Simulation summary

| formula | space group | theory | E$_f$ [eV/atom] | lab value |
|---|---|---|---|---|
| Na$_5$SrNbP$_4$ | Cmc2$_1$, orthorhombic | HSE06 | -0.69 | - |
| Cu$_2$Ag$_6$Zn$_3$Si$_2$ | Pmma, orthorhombic | r2SCAN | 0.02 | - |
| CuLa2SiAs | No. 194 | r2SCAN | -1.13 | - |
| titanium dioxide | C2/m, monoclinic | r2SCAN | -3.29 | TiO2 (phase not stated): formation enthalpy = -944 kJ/mol (298 K) |
| La3Y9Sc7Ga9Al3SbO48 | R3 | r2SCAN | -3.26 | - |
| marcasite-type ruthenium diphosphide | Pnnm, orthorhombic | r2SCAN | -0.69 | - |
| KRuO3 | P63/mmc | r2SCAN | -1.42 | - |
| TiPt$_8$ | I4/mmm, tetragonal | r2SCAN | -0.49 | - |
| Rh$_3$(AsO$_4$)(PO$_4$)$_2$ | Cmcm, orthorhombic | r2SCAN | -1.50 | - |
| Zn$_4$Sb$_2$Te$_3$ | P$\bar{4}$m2, tetragonal | r²SCAN+rVV10 | -0.33 | - |
| CuZnVO$_4$ | Imma, orthorhombic | r²SCAN+U | -1.76 | - |
| BeSiSb$_2$ | Pmma, orthorhombic | r2SCAN | 0.03 | - |